Calculated properties

compound, symmetry, case, functional, remark, result
"Mo(110), with half a layer of O in threefold hollows (2×1)", -, "surface Mo atom (bonded to O and 10 Mo, and to N of the adsorbate; 0.9 Å below the adsorbate-free surface's top heavy atom) beside the adsorbed product of the step SiH3(NiPr2) → SiH3* + NiPr2*, coverage 0.89 per nm²", r2SCAN+rVV10, the product may have lower forms, molybdenum–oxygen bond length 2.06 angstrom; shortest Mo-Mo bond distance 2.54 angstrom; maximum bond distance r_max(Mo–Mo) 3.30 angstrom; bond length between surface Mo and adsorbate N 2.21 angstrom
"bare Ge(100), with buckled dimers (p(2×2))", -, "surface Ge atom (bonded to 4 Ge, and to Zr of the adsorbate; 1.7 Å below the adsorbate-free surface's top heavy atom) beside the adsorbed product of the step Zr(NMe2)4 → Zr(NMe2)3* + NMe2*, coverage 0.78 per nm²", PBEsol ΔSCF on r2SCAN+rVV10 geometries, "its lab check passed, but had no case like this; a 3p hole stands in for the 3d one; the product may have lower forms", "Ge 3d5/2 BE (vs. E_vac of the adsorbate-free surface, one-point calibration to experiment) 33.77 eV; Ge 3d5/2 binding energy shift relative to the substrate peak -0.05 eV"
second transition state in the aqueous cleavage of the Si-Si bond of Si(OH)3-Si(OH)3 (a cluster model of silicon) by OH⁻, -, "3 further explicit waters, etchant at 1 mol/L, associative path; at this point: Si-Si breaks", ωB97M-V/SMD//B3LYP-D4, -, Si-Si WBO (bond to leaving group) 0.37; q_IAO(central Si) 1.74 e; leaving-silicon IAO charge 1.03 e
Ni, Fm-3m, "step along [010] on the (100) surface, unreconstructed, one layer high, from the vicinal (701) surface with terraces 12.1 Å wide", LDA on rescaled PBEsol geometries, such dipoles came out smaller than the few measured ones, step-edge dipole p_step per unit cell along the step (positive if the work function drops) 0.186 D
orthorhombic Mo2C (molybdenum carbide), "Pbcn, #60", Mo-site Os, optB86b-vdW on r2SCAN geometries, not checked against measurements, dissolution energy of Os with elemental bulk Os and Mo as reference states 1.17 eV
"Ti-substituted 2H-MoTe2 (P63/mmc, 4.17% of Mo replaced, N_Ti = 5.4×10²⁰ cm⁻³)", -, "3D bulk layered phase, charge-neutral ordered dopants, undoped r2SCAN+rVV10 cell, mm2 dopant site, no spin-orbit", r2SCAN on r2SCAN+rVV10 geometries, "not checked against measurements; another form is close in energy, and other methods may prefer it; its carriers are neither clearly free nor bound; the valence band edge is ill-defined", "calculated mean energy of the minority-spin in-gap impurity band above the valence band maximum 0.21 eV; calculated E_min − EV for the minority-spin impurity band in the band gap 0.17 eV; calculated highest energy of the dopant-induced gap band in the minority spin channel with respect to the VBM 0.28 eV; minority-spin in-gap impurity band filling 1 %; in-gap IB weight on Ti (minority spin, ↓) 11 %; projection of the spin-down (minority) in-gap impurity band onto the atoms adjacent to Ti 8 %"
clean p(2×2)-reconstructed Si0.5Ge0.5(100) surface with asymmetric dimers, -, "surface Ge atom (bonded to 3 Si, and to Zn of the adsorbate; 0.4 Å below the adsorbate-free surface's top heavy atom) beside reacted ZnEt2 (split into C2H5Zn (on Ge) and C2H5 (on Si)), coverage 0.82 × 10¹⁴ cm⁻²", r2SCAN ΔSCF on r2SCAN+rVV10 geometries, "its lab check passed, but had no case like this; one random arrangement of the alloy; a 3p hole stands in for the 3d one; other products may be lower", "Ge 3d5/2 BE (vs. E_vac of the adsorbate-free surface, one-point calibration to experiment) 33.81 eV; Ge 3d5/2 binding energy shift relative to the substrate peak -0.11 eV; Ge 3d5/2 core-level shift excluding final-state screening, relative to the same line of the substrate -0.19 eV; relaxation contribution to the Ge 3d5/2 chemical shift with respect to the substrate peak 0.08 eV"
TiC, Fm-3m, "Cd migration by the vacancy mechanism, on Ti's site, paired with a vacancy of Ti", RPBE on r2SCAN geometries, not checked against measurements, "vacancy–solute binding energy, positive for attraction 2.60 eV"
reactant complex of the gas-phase ligand exchange Cu(acac)2 + SiH(CH3)3 → CuH(acac) + Si(CH3)3(OC(CH3)(CHC(CH3)(O))), -, doublet; acac: acetylacetonate, ωB97X-D3(BJ), -, length of the Cu–O bond that is cleaved in the reaction 1.93 angstrom; Mayer bond order of the reaction's scissile Cu–O bond 1.13; length of the Si–H bond that is cleaved in the reaction 1.49 angstrom; Mayer bond order of the reaction's scissile Si–H bond 0.89; Cu-H bond distance (bond that forms during the reaction) 2.31 angstrom; Cu-H Mayer bond order (bond formed by the reaction) 0.05
H3PO4 attack on a TaO(OH)2-OTaO(OH)2 cluster representing Ta2O5 with Ta–O bond rupture in aqueous medium, -, "explicit solvation by 4 further H2O, 1 mol dm⁻³ etchant, mechanism in which the metal first coordinates the new ligand", PBE0-D3(BJ)/SMD//B3LYP-D4, "this method missed its lab check; the change with temperature is unreliable; the metal has fewer neighbors than in many solids, so may react far more easily than its film; the metal may hold too few waters; ωB97M-V's barriers on metals are below measured ones; forms with a further bridge, which can be much lower, were left out", decadic logarithm of the Eyring–Polanyi rate per bond in s⁻¹ at 80 °C with etchant at 1 mol dm⁻³ 4.4; decadic logarithm of the Eyring–Polanyi rate per bond in s⁻¹ at 160 °C with etchant at 1 mol dm⁻³ 5.8
adsorbed RuOF4 on Ru(0001) with preadsorbed H at 11.8 atoms/nm², -, supercell area of 1.02 nm², rev-vdW-DF2, -, shortest bond from adsorbate Ru to surface Ru 2.50 angstrom; nearest-neighbour F_ads–Ru_surf distance 2.13 angstrom; nearest-neighbour O_ads–Ru_surf distance 1.98 angstrom; longest Ru–F bond in the adsorbed species 2.04 angstrom; Ru–O bond length in the adsorbate 1.96 angstrom
atomic phosphorus adsorbed on platinum (111), -, -, r2SCAN+rVV10//rev-vdW-DF2, the same calculation in rev-vdW-DF2 missed its lab check, "E_f (vs. PH3(g), H2(g)) -2.55 eV"
tetragonal ZrSiO4, "I41/amd, #141", "complex formed by Zr-site Y and Si-site P, charge +1, spin 1/2, about Cs symmetry, nucleus: P with 4 O at 1.53 to 1.54 Å, part of the defect, 5.29 Å from the atom with the most spin", r2SCAN on HSE06 geometries, the isotropic part lacks core polarization, A_iso(³¹P) -0.17 MHz; b(³¹P) (A∥ = a + 2b) 0.11 MHz
α-cristobalite SiO2(101) slab bearing 4.9 single silanols (≡Si-OH) per square nanometer of surface, -, "band of the rock of CH3 bonded to Hf (mixed with the motion of the slab's own bonds; 3 modes per cell) at the reacting site after the step O-H* + Hf(MeCp)2Me(OMe) → O-Hf(MeCp)Me(OMe)* + MeCpH, 1.6 nm² surface cell", r2SCAN+rVV10, "the product may have lower forms; less sure, as it couples to atoms that were held", contribution of the assigned motion to the band 51 %
oxygen interstitial (O_i) in a-In-Ga-Zn-O with In:Ga:Zn = 10:1:1, -, site average, DD-PBE0, a learned potential made the glass; not checked against measurements; it may sooner change its charge at most sites; a lower hop is often missed, "lowest single-hop barrier (charge -2, the spare oxide ion moves on) 0.92 eV; lowest single-hop barrier (charge 0, the O-O bond passes to another pair of O) 1.49 eV"
the aqueous oxidation of the Si-C bond of Si(OSiH3)(OH)2-CH3 (a cluster model of a low-k organosilicate) by H2O2, -, "3 further explicit waters, etchant at 1 mol/L, multistep oxidation", r2SCAN-D4/SMD//B3LYP-D4, this method missed its lab check, maximum Gibbs energy rise from the reactants or any minimum to a later transition state at 25 °C 113.6 kJ mol⁻¹; decadic logarithm of the Eyring–Polanyi rate per bond in s⁻¹ at 25 °C with etchant at 1 mol dm⁻³ -7.1
"TS2 (aqueous Sc–N cleavage by HF2⁻, Sc(OH)F(H2O)-NHSc(OH)2(H2O) cluster model of ScN)", -, "3 further explicit waters, etchant at 1 mol/L, a path on which the metal first binds the new group; at this point: Sc-F forms", ωB97M-V/SMD//B3LYP-D4, -, Wiberg bond order between the central Sc and the leaving N 0.40; q_IAO(central Sc) 1.42 e; leaving-nitrogen IAO charge -1.02 e; Wiberg index of the developing Sc···F bond 0.13
tetragonal (P42/nmc) ZrO2 with Eu on 6.25% of the cation sites and compensating vacancies on 1.56% of the O sites, -, "stress-free, one quasi-random Zr30Eu2O63 cell", LDA, the same calculation in r2SCAN+rVV10 missed its lab check, average low-frequency dielectric constant at constant strain 36.0; lowest eigenvalue of the clamped static dielectric tensor 24.4; intermediate principal value of the clamped static dielectric tensor 39.0; largest eigenvalue of the static dielectric tensor at fixed strain 44.6
reaction Ni(CH2CHCH2)(Cp)* → Ni(CH2CHCH2)* + (Cp)* on Ni-terminated δ-Ni2Si(100) (axes b < a < c) precovered with 5.7 CH3 per nm², -, supercell area of 1.05 nm², harmonic transition-state theory on rev-vdW-DF2, "this method missed its lab check on clean surfaces' barriers; the layer rearranges into a higher form than its reference, and a lower one may exist; no saddle, and the path may rise further; may be too fast, as any rise to the separated fragments isn't counted", decadic logarithm of the forward rate coefficient in s⁻¹ at 200 °C 4.9; decadic logarithm of the forward rate coefficient in s⁻¹ at 300 °C 6.2; decadic logarithm of the forward rate coefficient in s⁻¹ at 400 °C 7.2
amorphous In-Ga-Zn oxide (In:Ga:Zn = 1:3:6), -, "Zn atom (bonded to 4 O; 3.75 Å from the defect) at an O vacancy (charge 0; the missing O was bonded to 2 Ga and 1 Zn; nearest metals Ga at 1.0 Å, Ga at 2.0 Å, Zn at 2.4 Å, Zn at 3.1 Å and Zn at 3.6 Å)", r2SCAN, such values missed their lab check; a learned potential made the glass, C_Q(⁶⁷Zn) 18.1 MHz; asymmetry ηQ of the quadrupole coupling tensor 0.24
Ti on Ga's site near the interface of amorphous Al2O3 on amorphous InGaZnO4, -, "0.5 Å into the amorphous InGaZnO4 from interface 2, at a site bonded to 5 O", HSE06, one site in one model; one charge is only metastable; the glass itself may hold the carrier, thermodynamic charge-state transition energy (+1/0) measured from the valence band top of amorphous InGaZnO4 3.50 eV; CTL (+1/0) depth below the a-InGaZnO4 CBM -0.88 eV; thermodynamic charge-state transition energy (+1/0) measured from the valence band top of amorphous Al2O3 3.37 eV; CTL (+1/0) depth below the a-Al2O3 CBM 2.06 eV
B incorporated in place of trivalent Ge (bonded to three Ge) near the interface of the GeO2/Ge(001) stack, -, at a depth of 0.8 Å in the Ge from interface 1, HISS, one site in one model; not checked against measurements, passivation reaction energy (negative if exothermic) exchanging atoms with α-rhombohedral B and Ge (Fermi level at mid-gap of Ge) 1.00 eV
gas-phase ion-pair formation e⁻ + GaBr3(OMe2) → GaBr2(OMe2)⁺ + Br⁻ + e⁻, -, -, CCSD(T)//ωB97X-D3(BJ), not checked against measurements, 0 K thermochemical threshold energy 6.95 eV
bimolecular gas-phase exchange InH(CH3)2 + SiH4 → InH2(CH3) + SiH3CH3, -, -, transition-state theory with Eckart tunneling on r2SCAN-D4//ωB97X-D3(BJ), not checked against measurements, common logarithm of the high-pressure limiting rate coefficient in cm³ molecule⁻¹ s⁻¹ at 100 °C -29.7; common logarithm of the high-pressure limiting rate coefficient in cm³ molecule⁻¹ s⁻¹ at 200 °C -26.3; common logarithm of the high-pressure limiting rate coefficient in cm³ molecule⁻¹ s⁻¹ at 300 °C -24.0; common logarithm of the high-pressure limiting rate coefficient in cm³ molecule⁻¹ s⁻¹ at 400 °C -22.4